{"formula": "8-formula-unit SrTiO₃ perovskite supercell with 1 Pb substituted for Sr", "case": "stress-free, space group R3, pseudocubic axes a ≤ b ≤ c", "xc": "PBEsol on r2SCAN+rVV10 geometries", "remark": "not checked against measurements", "average BEC of Ti along a [e]": 6.93, "avg. Ti Born effective charge (BEC, bb component) [e]": 6.93, "average c-axis Born charge of titanium [e]": 6.93, "average BEC of O along a [e]": -3.21, "avg. O Born effective charge (BEC, bb component) [e]": -3.21, "average c-axis Born charge of oxygen [e]": -3.21}
{"formula": "perovskite BaTiO₃ with 4 Ba replaced by Sr and 4 Ti by Hf in a supercell of 8 formula units", "case": "single SQS, zero stress, space group P1, pseudocubic axes with a ≤ b ≤ c", "xc": "PBEsol on r2SCAN+rVV10 geometries", "remark": "not checked against measurements", "average BEC of Ti along a [e]": 6.04, "avg. Ti Born effective charge (BEC, bb component) [e]": 5.87, "average c-axis Born charge of titanium [e]": 5.88, "average BEC of Hf along a [e]": 6.18, "avg. Hf Born effective charge (BEC, bb component) [e]": 6.15, "average c-axis Born charge of hafnium [e]": 6.19}
{"formula": "rutile-structured TiO₂ with 1 bismuth substituted for titanium and 1 interstitially incorporated hydrogen per 16 formula units", "case": "most stable ordering identified (P1), optimized at zero stress, undistorted rutile axes labeled so that a ≤ b", "xc": "PBEsol on r2SCAN+rVV10 geometries", "remark": "not checked against measurements; the rutile cell can't hold a distortion that may lower it", "average BEC of Ti along a [e]": 6.04, "avg. Ti Born effective charge (BEC, bb component) [e]": 6.13, "average c-axis Born charge of titanium [e]": 7.29, "average BEC of Bi along a [e]": 4.87, "avg. Bi Born effective charge (BEC, bb component) [e]": 4.96, "average c-axis Born charge of bismuth [e]": 6.09}
{"formula": "rutile-type TiO₂ with 1 Zn on the Ti sublattice and 2 F on the O sublattice per 16-formula-unit cell", "case": "most favorable arrangement found, cell and ions relaxed, space group C2/m, axes referred to ideal rutile, a ≤ b", "xc": "PBEsol on r2SCAN+rVV10 geometries", "remark": "not checked against measurements", "average BEC of Ti along a [e]": 5.96, "avg. Ti Born effective charge (BEC, bb component) [e]": 5.96, "average c-axis Born charge of titanium [e]": 7.39, "average BEC of Zn along a [e]": 2.67, "avg. Zn Born effective charge (BEC, bb component) [e]": 2.67, "average c-axis Born charge of zinc [e]": 2.74}